* C10F4N4S4 (space group P21/c), on the lattice of C10H4N4S4: PET-MAD-S 1.6+D3(BJ) (machine-learned potential) lowest zone-center optical phonon frequency (negative if imaginary) 33.14 cm^-1
* orthorhombic Co<sub>4</sub>Ge<sub>4</sub>Nb<sub>3</sub> (space group Immm): PET-OMat-S (machine-learned potential) lowest zone-center optical phonon frequency (negative if imaginary) 50.24 cm^-1
* tetragonal Ag<sub>5</sub>AlZn<sub>4</sub> (space group P4/mmm): PET-OMAD-S (machine-learned potential) lowest zone-center optical phonon frequency (negative if imaginary) 48.28 cm^-1
* Pt6Te5S (space group R32): PBEsol lowest zone-center optical phonon frequency (negative if imaginary) -58.52 cm^-1
* rhombohedral In<sub>3</sub>O<sub>7</sub>V (space group R3m): PET-MAD-S 1.6 (machine-learned potential) lowest zone-center optical phonon frequency (negative if imaginary) 13.84 cm^-1
* tetragonal AuCuMn (space group I4mm): PET-OMat-S (machine-learned potential) lowest zone-center optical phonon frequency (negative if imaginary) 141.9 cm^-1
* Hf2CoGe (space group P21/m): PBEsol lowest zone-center optical phonon frequency (negative if imaginary) 84.43 cm^-1
* rhombohedral CdHg<sub>2</sub>MgS<sub>4</sub> (space group R3m): PET-MAD-S 1.6+D3(BJ) (machine-learned potential) lowest zone-center optical phonon frequency (negative if imaginary) 20.20 cm^-1
* orthorhombic PdSi<sub>3</sub> (space group Pmmn): PET-OMat-S (machine-learned potential) lowest zone-center optical phonon frequency (negative if imaginary) -64.47 cm^-1
* trigonal MgPbSnTe<sub>3</sub> (space group P3m1): BEEF-vdW lowest zone-center optical phonon frequency (negative if imaginary) 35.69 cm^-1
* rhombohedral Ag<sub>2</sub>Cl<sub>6</sub>NaY (space group R3): r2SCAN lowest zone-center optical phonon frequency (negative if imaginary) 45.99 cm^-1
* tetragonal AuFPbTe (space group P4/nmm): BEEF-vdW lowest zone-center optical phonon frequency (negative if imaginary) -50.17 cm^-1
* cubic AuHfZn<sub>4</sub> (space group F-43m): PET-MAD-S 1.6 (machine-learned potential) lowest zone-center optical phonon frequency (negative if imaginary) 41.90 cm^-1
* Mg2Hg2BeZn3S8 (space group Pm): PET-OMAD-S (machine-learned potential) lowest zone-center optical phonon frequency (negative if imaginary) 14.13 cm^-1
* cubic CTi<sub>6</sub>Zn<sub>2</sub> (space group Fm-3m): MACE-MPA-0 (machine-learned potential) lowest zone-center optical phonon frequency (negative if imaginary) 86.41 cm^-1
* C9H8BrNO (space group P-1), at 2 GPa: rVV10 lowest zone-center optical phonon frequency (negative if imaginary) 61.39 cm^-1
* cubic AuMgSb (space group F-43m), +2% biaxial strain in the (001) plane, other dimensions held: r2SCAN lowest zone-center optical phonon frequency (negative if imaginary) 106.7 cm^-1
* tetragonal AlFe<sub>7</sub>N<sub>2</sub> (space group P4/mmm): PET-OMat-S (machine-learned potential) lowest zone-center optical phonon frequency (negative if imaginary) 98.69 cm^-1
* orthorhombic BCU (space group Cmcm), +0.8% biaxial strain in the (001) plane: PBEsol lowest zone-center optical phonon frequency (negative if imaginary) 127.9 cm^-1
* HfSiO4 (space group F-43m), +2.4% uniaxial strain along [110], other dimensions held: PBEsol lowest zone-center optical phonon frequency (negative if imaginary) 95.65 cm^-1, mean electronic dielectric constant ε<sub>∞</sub> 2.261, mean long-wavelength refractive index 1.504; vs experiment: unstrained HfSiO4 (phase not stated): electronic permittivity 3.8
* tetragonal CrFe<sub>5</sub>Si<sub>2</sub> (space group I4/mmm): PET-OMat-S (machine-learned potential) lowest zone-center optical phonon frequency (negative if imaginary) 200.8 cm^-1
* rhombohedral GeSc<sub>4</sub>Se<sub>8</sub>Sn (space group R3m): MACE-MPA-0 (machine-learned potential) lowest zone-center optical phonon frequency (negative if imaginary) 38.48 cm^-1
* orthorhombic Ag<sub>2</sub>Cu<sub>3</sub>Rh (space group Amm2): PET-OMat-S (machine-learned potential) lowest zone-center optical phonon frequency (negative if imaginary) 75.40 cm^-1
* cubic Ca<sub>6</sub>CrO<sub>7</sub>S (space group F-43m): PBEsol lowest zone-center optical phonon frequency (negative if imaginary) 33.78 cm^-1